Simulation summary

Q: What does SOGGA give for AlB2-type chromium diboride (+1.5% isotropic strain within the (11-20) plane)?
A: The magnetic moment per atom is 0.19 μ_B/atom.

Task: estimate the MS2 result for hexagonal Ti₄C₂SiSn [P-6m2, No. 187] (remark: doubtful: it includes the strain energy of another functional's geometry).
Answer: formation energy from the elements -0.80 eV atom⁻¹

Task: estimate the DFT (LDA) result for rhombohedral mercuric cyanamide [R-3m, No. 166] (remark: doubtful).
Answer: static relative permittivity 17.3

Q: What does DFT (r2SCAN) give for zinc-blende SiGe [F-43m, No. 216] (under 6 GPa)?
A: The mean atomic volume is 20.0 Å^3/atom.